[LDA] monoclinic ordered SnPb2Se1.5Te1.5 (Cm) (remark: doubtful: it includes the strain energy of another functional's geometry): E_form = -0.39 eV atom⁻¹
[PBE] rhombohedral InScO3 (indium scandium oxide) (R3c): E_form = -2.50 eV atom⁻¹
[PBE] trigonal Ti2MoCN2 (P3m1) (remark: doubtful: it includes the strain energy of another functional's geometry): E_form = -1.06 eV atom⁻¹
[PBE] monoclinic ordered GaSb0.75As0.25 (Cm): E_form = -0.17 eV atom⁻¹
[PBE] hexagonal Ta3Al3C5 (tantalum aluminum carbide) (P6_3/mmc) (remark: doubtful: it includes the strain energy of another functional's geometry): E_form = -0.33 eV atom⁻¹
[LDA] FeCoNi2 (Cm): E_form = 0.00 eV atom⁻¹
[PBE] monoclinic SnTaSe2Te2 (Cm) (remark: doubtful: it includes the strain energy of another functional's geometry): E_form = -0.28 eV atom⁻¹
[r2SCAN+D3(BJ)-ATM] In2Te3 (C2/m) (remark: doubtful: it includes the strain energy of another functional's geometry): E_form = -0.30 eV atom⁻¹; vs measured: In2Te3 (F-43m): formation enthalpy = -47.4 kcal/mol (298 K, combustion calorimetry)
[LAK] hexagonal intermetallic Ir3Ga (P6_3/mmc) (remark: doubtful: it includes the strain energy of another functional's geometry): E_form = -0.08 eV atom⁻¹
[LAK] MgY2NiLi (Cmmm) (remark: doubtful: it includes the strain energy of another functional's geometry): E_form = -0.12 eV atom⁻¹
[SevenNet-0 (machine-learned potential)] Sr2TiRuO6 (I4/m): E_form = -2.50 eV atom⁻¹
[PBE] monoclinic ordered Ga0.5Al0.5N (Cm) (remark: doubtful: it includes the strain energy of another functional's geometry): E_form = -0.91 eV atom⁻¹
[PBE] monoclinic AuAgSb3 (gold silver antimonide) (C2): E_form = 0.14 eV atom⁻¹
[PBEsol] ZrV3Si2Ge2 (Pm): E_form = -0.39 eV atom⁻¹
[PBE] trigonal Ga3NP2 (P3m1): E_form = -0.22 eV atom⁻¹
[vdW-DF-cx] ZnSnO2 (P4mm): E_form = -1.33 eV atom⁻¹
[PBE] tetragonal Ag3Br2I (I4/mmm) (remark: doubtful: it includes the strain energy of another functional's geometry): E_form = -0.33 eV atom⁻¹
[LDA] Ga2AlBAs4 (Pm) (remark: doubtful: it includes the strain energy of another functional's geometry): E_form = -0.15 eV atom⁻¹
[PBE] orthorhombic NbTa2Si6 (niobium tantalum silicide) (C222): E_form = -0.50 eV atom⁻¹
[PW91] RuRhAl2 (P4/mmm) (remark: doubtful: it includes the strain energy of another functional's geometry): E_form = -0.88 eV atom⁻¹
[PET-OMat-S+D3(BJ) (machine-learned potential)] rhombohedral CdCl2 (cadmium chloride) (R-3m): E_form = -1.35 eV atom⁻¹; vs measured: formation enthalpy = -391.5 kJ/mol, or -1.353 eV/atom (298 K)
[PBEsol] rhombohedral Ga4Al3N7 (gallium aluminum nitride) (R3m): E_form = -0.99 eV atom⁻¹
[LAK] orthorhombic Pb2ZrSnO6 (lead zirconium tin oxide) (Amm2) (remark: doubtful: it includes the strain energy of another functional's geometry): E_form = -2.31 eV atom⁻¹
[vdW-DF2] LiInO2 (P4/mmm): E_form = -1.55 eV atom⁻¹
[PBE] cubic HfNbC2 (hafnium niobium carbide) (Fd-3m): E_form = -0.82 eV atom⁻¹
[MACE-MPA-0 (machine-learned potential)] Ag3Cu2NiSn2 (Pmm2): E_form = 0.05 eV atom⁻¹
[MACE-MPA-0 (machine-learned potential)] rhombohedral Zn2TiSiO6 (R3): E_form = -2.34 eV atom⁻¹
[PBE] trigonal GeV7C7Sn (P3m1) (remark: doubtful: it includes the strain energy of another functional's geometry): E_form = 0.18 eV atom⁻¹
[PBEsol] Zn5S3Te2 (R3m): E_form = -0.58 eV atom⁻¹
[LDA] Pb2TiSnO6 (Pmm2) (remark: doubtful: it includes the strain energy of another functional's geometry): E_form = -2.05 eV atom⁻¹
[PBE] Hf3Co3Ge2Si (P-6) (remark: doubtful: it includes the strain energy of another functional's geometry): E_form = -0.65 eV atom⁻¹
[revPBE] monoclinic ordered ZrS1.25Se0.75 (Cm) (remark: doubtful: it includes the strain energy of another functional's geometry): E_form = -1.47 eV atom⁻¹